DFT results

[HISS] Cd2Sn2SSe3 (space group Pmm2), on the lattice of Pb2Sn2SSe3: calculated Eg^dir = 1.195 eV